Computed values

amorphous InGaZnO4 of low density (5.53 g/cm³), In atom (with a share of the trapped electrons; neighbours O at 2.10, 2.15, 2.18, 2.47 and 2.50 Å; nearest metal Zn at 2.94 Å; 4.96 Å from the defect) at interstitial H (charge -1; as a hydroxyl; nearest metals Zn at 2.5 Å, Ga at 2.6 Å, In at 2.7 Å, Zn at 2.8 Å and Ga at 3.0 Å) / LAK on r2SCAN geometries (remark: such values missed their lab check, which had only other elements; a learned potential made the glass; the structure isn't a minimum in HSE06; metals trap two of the electrons, and in HSE06 such forms are almost never as stable as charge +1; includes a lasting rearrangement of the glass) / quadrupole coupling constant C_Q of ¹¹⁵In: -182 MHz / asymmetry parameter of the nuclear quadrupole interaction: 0.82